Simulation summary

La$_3$AgSiS$_7$ [#173] by r2SCAN → maximum squared thickness-shear coupling factor 1.9 %, largest thin-film piezoelectric coefficient e$_{31}$,f 0.52 C m⁻², max. energy harvesting FoM 1.9 GPa
MoNi3 [Pmmn] by r2SCAN → Drude plasma energy 3.9 eV, rms Fermi velocity √⟨v_F²⟩ 0.29 ×10⁶ m/s, Fermi-level density of states g(E$_F$) summed over spin 0.81 per eV per atom, total e–ph coupling constant 0.32, electron–phonon transport coupling constant λ$_{tr}$ 0.32, phonon energy at which the cumulative transport electron-phonon coupling reaches half its total 23 meV
Y$_3$Ga$_5$TiO$_{14}$ [#150] by r2SCAN (remark: has imaginary modes) → largest imaginary phonon frequency -71 cm-1, max. phonon frequency 767 cm-1
zircon LuVO$_4$ by r2SCAN → hole Fröhlich mass 4.9 m_0, m$_e$* (Fröhlich model) 1.3 m_0
MnSc$_2$O$_4$ [#227], calculated at 300 K by r²SCAN+U → lattice thermal conductivity (k$_L$) 18 W m-1 K-1, phonon thermal conductivity of the isotopically pure crystal 18 W m-1 K-1, κ$_L$ at 100 nm grain size 8.7 W m-1 K-1, phonon thermal diffusivity 6.9 mm²/s, volumetric heat capacity at constant volume 2.61 MJ/(m³ K), anharmonic phonon linewidth as a percentage of phonon frequency (weighted by heat capacity) 1.4
AgHgSbSe$_2$ [#11], negative charge carriers (e⁻) by HSE06 + SOC → Seebeck coefficient at 600 K and a carrier concentration of 1e+18 cm⁻³ -193 μV/K, Seebeck coefficient at 600 K and a carrier concentration of 1e+19 cm⁻³ -447 μV/K, Seebeck coefficient at 600 K and a carrier concentration of 1e+20 cm⁻³ -290 μV/K, Seebeck coefficient at 600 K and a carrier concentration of 1e+21 cm⁻³ -92 μV/K
CaBi3O6 [R-3], holes by HSE06 + SOC → Seebeck coefficient at 600 K and a carrier concentration of 1e+18 cm⁻³ 15 μV/K, Seebeck coefficient at 600 K and a carrier concentration of 1e+19 cm⁻³ 15 μV/K, Seebeck coefficient at 600 K and a carrier concentration of 1e+20 cm⁻³ 14 μV/K, Seebeck coefficient at 600 K and a carrier concentration of 1e+21 cm⁻³ 5 μV/K
Pb$_2$HgO$_2$Cl$_2$ [#12] by r²SCAN+rVV10 and r²SCAN → average LO phonon energy 26 meV